Computed values

heavily vanadium-doped SiGe (F-43m, 1.5×10²¹ dopant atoms/cm³ on 6.25% of the germanium sites), ordered alloy, neutral dopants in a periodic supercell, undoped r2SCAN lattice parameters, without SOC | LAK on r2SCAN geometries (remark: the same calculation in HSE06 missed its lab check) | conductivity effective mass of the undoped host with the same number of holes in the rigid-band model: 0.363 m0 | unscreened plasmon energy of the undoped host at matched hole density in the rigid-band approximation (RBA): 2.36 eV
Si<sub>0.5</sub>Ge<sub>0.5</sub>(100) with Si–Ge dimers carrying OH on Si and H on Ge, on alternate sides of the row, etch step (*GeH)(*Si)2Si(OH) + HCl(g) → (*GeH)(*Si)SiCl(OH) + *SiH (HCl breaking the Si-Si back bond), initial-state d(Si–O) = 1.66 Å, d(Si–Si) = 2.35, 2.37 Å, d(Si–Ge) = 2.47 Å, 1.22 nm² surface cell | ωB97M-V//r2SCAN+rVV10 with a CCSD(T) cluster correction (remark: not checked against measurements; one random arrangement of the alloy) | initial-state adsorption energy E<sub>ads</sub> (negative values indicate binding): -0.41 eV | reaction energy with the separated reactants as the zero of energy: -0.61 eV
gaseous NbH(CO)4 | ωB97M-V//ωB97X-D3(BJ) | ground-state multiplicity: 1
AlN, vanadium incorporated on the Al sublattice, charge +1, spin 1/2, about Cs symmetry, nucleus: N with 1 V at 1.91 Å and 3 Al at 1.92 to 1.93 Å, 1.91 Å from the atom with the most spin, mean of 3 alike | DFT-HSE06 (remark: sensitive to the k-mesh) | isotropic part of the nitrogen-14 hyperfine tensor: -3.79 MHz | axial part b of the ¹⁴N hyperfine interaction (A∥ = a<sub>iso</sub> + 2b): 1.59 MHz | ¹⁴N NQCC: -0.44 MHz | EFG asymmetry parameter η: 0.68 | local spin population from Voronoi analysis: 0.004 electrons | s-projected spin magnetization within the atom's PAW sphere: -0.001 electrons
Al<sub>3</sub>Ni<sub>2</sub> in P-3m1, one Cl atom captured by the Al monovacancy, lowest among symmetry-inequivalent Al sites, Cl coordinated by 3 Al + 1 Ni, host Ni relaxed off ideal positions, incl. vacancy formation, μ(Cl) from gaseous Cl<sub>2</sub>, μ(Al) from elemental Al | RPBE on rescaled r2SCAN geometries (remark: not checked against measurements) | solution energy E<sub>sol</sub> excluding zero-point energy: 2.61 eV | ZPE-corrected solution energy (ZPE from r2SCAN): 2.63 eV
amorphous Zn2SiO4, reaction Zn-O + H2 → Zn-H + H-O of one molecule with one Zn-O bond, at one 3.36 Å bond picked for a low transition state, with the attacked Zn bonded to 3 O, and the leaving O to 1 Si and 2 Zn at angles of 65°, 113° and 139° to the bond | r2SCAN+rVV10 (remark: a learned potential made the glass; other bonds change too; reducing the cations instead may be far more favourable; the attacked bond doesn't fully break; a higher saddle may lie on the way; counted from a lower form of the glass) | zero-point energy (ZPE) contribution to the transition state energy, referenced to the isolated molecule and the empty glass: 0.09 eV
gaseous SbCl2(NEt2), name: dichloro(diethylamido)antimony | PBE0-D3(BJ)//ωB97X-D3(BJ) (remark: not checked against measurements; the ion is at best metastable) | adiabatic ionization potential: 7.79 eV
Cl on N's site beside a vacancy of N in free-standing monolayer h-BN | DFT-HSE06 (remark: such values missed their lab check) | charge-state transition level (2+/+) referenced to the VBM: -1.44 eV | (+2/+1) transition level referenced to vacuum: -8.01 eV | charge-state transition level (+/0) referenced to the VBM: 1.30 eV | (+1/0) transition level referenced to vacuum: -5.26 eV | charge-state transition level (0/-) referenced to the VBM: 3.61 eV | (0/-1) transition level referenced to vacuum: -2.96 eV
the reaction AlH(acac)* → Al(acac)* + H* on Al/Cu-terminated θ-CuAl2(101), acac: acetylacetonate | optB88-vdW//rev-vdW-DF2 (remark: this method puts whole depositions too far uphill) | reaction energy with each species adsorbed separately: 0.53 eV
alpha-Al<sub>2</sub>O<sub>3</sub> in R-3c, La<sub>Al</sub>–Ca<sub>Al</sub> center, charge 0, spin 1/2, about C1 symmetry, nucleus: Ca with 6 O at 2.03 to 2.47 Å, part of the defect, 2.47 Å from the atom with the most spin | DD-PBE0 on HSE06 geometries | calcium-43 NQCC: -6.16 MHz | local spin population from Voronoi analysis: -0.005 electrons
OH-terminated α-cristobalite SiO<sub>2</sub>(101) with 4.9 single Si-OH groups per nm², band of the bend of OH bonded to Si (mixed with the Si-O stretch of OH bonded to Si; motion of the slab's own bonds; 3 modes per cell) at the reacting site before the step O-H* + Hf(OiPr)4 → O-Hf(OiPr)3* + iPrOH, simulation cell of 1.6 nm² | DFT-PBEsol (remark: not checked against measurements; rough, from few k-points) | I<sub>IR</sub> per cell (in-plane, x + y): 330 km/mol
amorphous In-Ga-Zn-O (In:Ga:Zn = 1:3:2), mean spectrum of 8 random O atoms, sample 5, generated by quenching, no defect introduced, smeared by 1 eV, energy axis anchored to the peak position measured for ZnO | LAK with a full core hole on r2SCAN geometries (remark: not checked against measurements; a learned potential made the glass) | σ<sub>peak</sub> of the O K-edge absorption (single peak): 1.04 Mb
In occupying one Al site near the interface between (001)-oriented bixbyite In<sub>2</sub>O<sub>3</sub> and an amorphous Al<sub>2</sub>O<sub>3</sub> overlayer, z = 0.9 Å into a-Al<sub>2</sub>O<sub>3</sub> (z = 0 at interface 1), bonding neighbors: 4 O | DFT-r2SCAN (remark: one site in one model; shallow levels aren't counted) | stable charge state across the band gap of bixbyite In<sub>2</sub>O<sub>3</sub>: 0.00 e
hexagonal La<sub>2</sub>O<sub>3</sub>, Si<sub>La</sub>–F<sub>O</sub> center, charge 0, on the O site with 4 La at 2.37 to 2.45 Å, atom: O with 1 Si at 1.72 Å and 3 La at 2.51 to 2.75 Å, 1.7 Å from the defect | HSE06 ΔSCF on r2SCAN geometries (remark: such values missed their lab check) | O 1s XPS chemical shift vs. the equivalent site in the defect-free crystal: 0.67 eV | O 1s BE shift referenced to the mean over O sites in the pristine host: 0.80 eV
amorphous In2O3, O atom (bonded to 4 In at 2.09 to 2.27 Å) (the higher in coupling of 2 such), defect-free, quenched sample 7 | DFT-r2SCAN (remark: such values missed their lab check; a learned potential made the glass) | ¹⁷O QCC (C_Q): 4.29 MHz | EFG asymmetry parameter η: 0.44
amorphous In-Ga-Zn oxide (In:Ga:Zn = 1:2:1), O atom (neighbours Zn at 1.94 Å (which has 4 O), Ga at 1.99 Å (4 O), In at 2.10 Å (4 O), Zn at 2.11 Å (5 O); 2.41 Å from the defect) at an O vacancy (charge +2; the missing O was bonded to 1 In, 1 Ga and 1 Zn; nearest metals Zn at 2.5 Å, In at 2.8 Å, Ga at 2.9 Å, Ga at 3.2 Å and Zn at 3.3 Å), 1 eV broadening, energy scale calibrated to ZnO's measured peak | LAK with a full core hole on r2SCAN geometries (remark: not checked against measurements; a learned potential made the glass) | maximum cross-section σ<sub>max</sub> of the 1st of 2 O K-edge absorption peaks: 1.37 Mb | σ<sub>peak</sub> (O K-edge, 2nd of 2 peaks): 0.64 Mb
gas-phase oxidative addition NbCp(CO)3 + HI → NbHCpI(CO)3 | ωB97M-V//ωB97X-D3(BJ) (remark: this method missed its lab check on transition metals' reaction enthalpies) | Δ<sub>r</sub>H(298 K): -203.7 kJ mol⁻¹ | reaction Gibbs free energy (T = 100 °C, p = 1 bar): -145.7 kJ mol⁻¹ | reaction Gibbs free energy (T = 200 °C, p = 1 bar): -129.8 kJ mol⁻¹ | reaction Gibbs free energy (T = 300 °C, p = 1 bar): -114.0 kJ mol⁻¹ | reaction Gibbs free energy (T = 400 °C, p = 1 bar): -98.2 kJ mol⁻¹
porous organosilicate glass (SiCOH) with two methyl groups to three Si (modelled as Si27C18O45H54), reaction Si-O + CH3OH → Si-OCH3 + H-O of one molecule with one Si-O bond, at one 1.64 Å bond picked for a low transition state, with the attacked Si bonded to 3 O and 1 C, and the leaving O to 2 Si at an angle of 128° to the bond | transition-state theory on r2SCAN+rVV10 (remark: not checked against measurements; the glass is a bond-switching model; no tunnelling or back reaction) | log10 of the pre-exponential factor in s⁻¹ at 25 °C, including the zero-point contribution: 13.0 | log10 of the rate constant in s⁻¹ from the pre-reaction complex at 400 °C: 2.7 | common logarithm of the rate per bond in s⁻¹ at sorption equilibrium with 1 bar of gas at 400 °C: -1.4 | log10 of the pre-exponential factor in s⁻¹ at 400 °C, including the zero-point contribution: 12.3 | log10 of the rate constant in s⁻¹ from the pre-reaction complex at 900 °C: 6.6 | common logarithm of the rate per bond in s⁻¹ at sorption equilibrium with 1 bar of gas at 900 °C: 1.5
NbSi<sub>2</sub> in P6<sub>2</sub>22, Ti<sub>Si</sub> defect | DFT-r2SCAN | Bader charge on Ti: 1.17 e | local magnetic moment on Ti: 0 μ_B | V<sub>rel</sub>: 5.7 Å^3 | shortest titanium-silicon distance: 2.62 Å | shortest titanium-niobium distance: 2.69 Å
ZnO, Sn<sub>Zn</sub>–N<sub>O</sub> center, q = +1, point group Cs | HSE06 at r2SCAN's lattice | mean N–Zn distance (defect N to 3 Zn neighbours): 1.966 Å
ZrSiO4 in I41/amd, Al on Si's site, charge +1, spin 1, about C2 symmetry, nucleus: O with 1 Si at 1.63 Å and 2 Zr at 2.13 to 2.32 Å, 2.79 Å from the atom with the most spin, mean of 2 alike | DFT-HSE06 (remark: a lower, rearranged state exists) | ¹⁷O principal hyperfine coupling constant (smallest in magnitude): 0.28 MHz | ¹⁷O A-tensor eigenvalue of intermediate magnitude: 0.50 MHz | principal component of A(¹⁷O) with the largest absolute value: -9.61 MHz | core-polarization contribution to the ¹⁷O isotropic hyperfine coupling constant: 2.70 MHz
clean Ta(110) surface, O atom (bonded to C, and to 3 Ta of the surface; one of 4 alike) of intact adsorbed Mo(CO)6, adsorbed at a surface density of 0.81 × 10¹⁴ per cm² | PBEsol ΔSCF on r2SCAN+rVV10 geometries (remark: its lab check passed, but had no case like this) | O 1s BE (vs. E<sub>F</sub>, one-point calibration to experiment): 532.40 eV
TiSi in Pnma, one Ar atom captured by the Si monovacancy | DFT-r2SCAN (remark: not checked against measurements; the small cell strains the interstitial, raising its energy) | common logarithm of the vacancy content per matrix atom that puts half of the Ar in Ar–vacancy complexes at 100 °C: -80.9 | common logarithm of the vacancy content per matrix atom that puts half of the Ar in Ar–vacancy complexes at 400 °C: -45.2 | common logarithm of the vacancy content per matrix atom that puts half of the Ar in Ar–vacancy complexes at 800 °C: -28.6
H-terminated Si(100)-(2×1) (one H per dimer atom), band of the rock of CH3 bonded to O (mixed with the O-C stretch of CH3 bonded to O; 7 modes per cell) at the reacting site after the step Si-H* + Hf(OMe)4 → Si-Hf(OMe)3* + MeOH, simulation cell of 1.2 nm² | rev-vdW-DF2 (remark: the product may have lower forms) | harmonic vibrational frequency (intensity-weighted average): 1141 cm-1